At the r2SCAN+U level, CrCu6O8 (Pm-3, #200) (at T = 600 K) shows a median phonon mean free path for heat conduction of 30 nm, a median group velocity of heat-carrying phonons of 4.3 km/s and a median τ of heat-carrying phonons of 6.2 ps.
At the r2SCAN meta-GGA level, Au4Ca5 (P21/c, #14) shows a ħω of the lowest plasmon of 8.95 eV and a hyperbolic spectral bandwidth Δ(ħω) of 0.00 eV.
At the r2SCAN with HSE06 band edges level, an O_i center in Bi7O18Ta3 (P1, #1) (in the growth regime where the defect forms most readily) (remark: further charges may be stable) shows an E_form (E_F at midgap) of 0.40 eV.
At the r2SCAN meta-GGA level, AgGaIn5 (C2/c, #15) shows a distance to the convex hull of 65 meV per atom.
At the r2SCAN meta-GGA level, AlCuGa2Ir2Zr3 (Amm2, #38) shows an electric field gradient V_zz at Ir of 40.5 ×10²¹ V/m², an EFG asymmetry (Ir) of 0.20, an absolute value of the nuclear quadrupole coupling constant of iridium of 798 MHz and a highest NQR transition frequency for Ir of 402 MHz.
According to r2SCAN meta-GGA, Y3RhAu2Zn3 (P-62m) has an electric field gradient V_zz at Au of 10.9 ×10²¹ V/m² and an EFG asymmetry (Au) of 0.00.
At the r2SCAN+SOC level, CrTe2 (P63/mmc) shows an orbital contribution to the Cr magnetic moment with spins oriented along the a axis of 0.039 μ_B, an orbital contribution to the Te magnetic moment with spins oriented along the a axis of 0.013 μ_B, a Cr orbital magnetic moment (spin quantization axis along [120]) of 0.032 μ_B and a Te orbital magnetic moment (spin quantization axis along [120]) of 0.015 μ_B.
According to r2SCAN meta-GGA, Ba3HfO9Sc2 (P-3m1, #164) has a spin wave stiffness D of 850 meV Å² and an exchange stiffness constant of 3.1 pJ/m.
According to HSE06+SOC, VFeRuAl (F-43m) has an intrinsic thermopower at 300 K of -453 μV/K, an intrinsic thermopower at 600 K of -229 μV/K and an intrinsic thermopower at 900 K of -140 μV/K.
According to r2SCAN+rVV10, a Bi(0001)/Sc-terminated aluminium diboride-structured ScB2(0001) stack has a work of adhesion (lesser of the work of separation and twice the metal surface energy) of 0.46 J/m^2.
At the r2SCAN+rVV10 with HSE06 band edges level, the TlI(010)/cubic ZnS(110) heterojunction (remark: this method missed its lab check) shows a conduction band step from the substrate to the film of -0.74 eV.
At the r2SCAN meta-GGA level, Cu2Ni5Pt2 (C2/m, #12) shows an electric field gradient V_zz at Pt of 5.34 ×10²¹ V/m² and an EFG asymmetry (Pt) of 0.71.
According to r2SCAN with HSE06 band edges, Ni on Ga's site in Bi25GaO39 (P1) (in the growth that favours it most) has a formation energy in the +3 charge state with the Fermi level at the valence band maximum of -0.93 eV, a formation energy in the +2 charge state with the Fermi level at the valence band maximum of -0.67 eV and a formation energy in the +1 charge state with the Fermi level at the valence band maximum of 0.07 eV.
According to r2SCAN+SOC, CuTe2Ti (P21/m, #11) has a magnetic anisotropy constant K of 0.013 MJ/m³ and a magnetic anisotropy energy (MAE) of 0.0078 meV per magnetic atom.
At the r2SCAN meta-GGA level, Pd4Au (Immm) shows an electric field gradient V_zz at Au of -1.16 ×10²¹ V/m², an EFG asymmetry (Au) of 0.66, an absolute value of the nuclear quadrupole coupling constant of gold of 15.4 MHz and a highest NQR transition frequency for Au of 8.22 MHz.
According to r2SCAN+rVV10, CuNb2Se4S2 (C2/m) has a distance to the convex hull of 71 meV per atom, a cohesive energy E_c of 4.61 eV per atom, a total density of states (TDOS) at E_F of 0.30 per eV per atom and a bare Sommerfeld coefficient of 6.39 mJ/(mol K²).
At the r2SCAN meta-GGA level, gold-197 Mössbauer spectra of Al4AuSc5 (P4/mmm, #123) shows a QS(Au) of -0.48 mm/s, an electric field gradient V_zz at Au of -4.50 ×10²¹ V/m² and an EFG asymmetry (Au) of 0.00.
According to r2SCAN+rVV10 shifted to the HSE06 gap, C22H14N4O4 (P-1, #2) has an absorption coefficient at 589 nm from direct transitions of 13 per μm.
At the r2SCAN meta-GGA level, gold-197 Mössbauer spectra of AuBHf (Cmcm, #63) shows a QS(Au) of -1.06 mm/s, an electric field gradient V_zz at Au of -9.72 ×10²¹ V/m² and an EFG asymmetry (Au) of 0.39.
At the r2SCAN+U level, AsCrO6Sr (P312, #149) shows a √⟨u²⟩ per Cartesian component for Sr at 298 K of 0.091 Å, a √⟨u²⟩ per Cartesian component for Cr at 298 K of 0.073 Å, a √⟨u²⟩ per Cartesian component for As at 298 K of 0.072 Å and a √⟨u²⟩ per Cartesian component for O at 298 K of 0.088 Å.
According to r2SCAN meta-GGA, S3V (P21/m, #11) has an antiferromagnetic-to-paramagnetic transition temperature of 42 K, a mean-field estimate of the ordering temperature of 136 K and a Curie–Weiss temperature of -184 K.
At the r2SCAN meta-GGA level, Ga on InGaAs2(110) shows an interfacial energy per unit area (γ_int) of 0.53 J/m^2.
At the r2SCAN+rVV10 level, BP(100) with a BaZrN2(001) overlayer shows an interface dipole potential of -3.17 eV.
At the r2SCAN with HSE06 band edges level, a V_W center in CuInO8W2 (C2/c, #15) (in the growth regime where the defect forms most readily) (remark: further charges may be stable) shows a formation energy in the -5 charge state with the Fermi level at the valence band maximum of 6.11 eV and a formation energy in the -6 charge state with the Fermi level at the valence band maximum of 7.74 eV.
According to r2SCAN meta-GGA, BCuHg2S4 (I-4, #82) has a root-mean-square displacement of sulfur along the c axis at 298 K of 0.103 Å and an rms thermal displacement of S atoms normal to the c axis at 298 K of 0.096 Å.
At the r2SCAN meta-GGA level, CuP2O6 (C2/c) (at 300 K) shows a median phonon mean free path for heat conduction of 3.5 nm and a median τ of heat-carrying phonons of 2.1 ps.
At the r2SCAN with HSE06 band edges level, a Sm_Y center in Al3N4Y (Cm, #8) (in the growth regime where the defect forms most readily) shows an E_form (E_F at midgap) of 0.37 eV.
At the r2SCAN meta-GGA level, zinc-blende BeSe (F-43m) shows a largest component of the Pockels tensor of 0.38 pm/V, a (n³r)_max of 5.02 pm/V and a maximum electro-optic figure of merit n³r/ε (ε along the field) of 0.67 pm/V.
At the r2SCAN+SOC level, MgCo2Al (P4/mmm) shows a magnetic anisotropy constant K of 2.20 MJ/m³ and a magnetic anisotropy energy (MAE) of 0.36 meV per magnetic atom.
At the r2SCAN+U level, IrMnO6Pd (P-31c, #163) shows a total DOS at the Fermi energy calculated with SOC of 0.15 per eV per atom.
According to r2SCAN+SOC, Ni3FeTe4 (P-43m) has an orbital contribution to the Ni magnetic moment with spins oriented along the a axis of 0.042 μ_B, an orbital contribution to the Te magnetic moment with spins oriented along the a axis of 0.008 μ_B, an orbital magnetic moment of nickel with spins along the b axis of 0.039 μ_B and an orbital magnetic moment of tellurium with spins along the b axis of 0.006 μ_B.
According to HSE06 hybrid DFT, InMo4S8 (F-43m, #216) has a theoretical minimum direct band gap of 1.11 eV.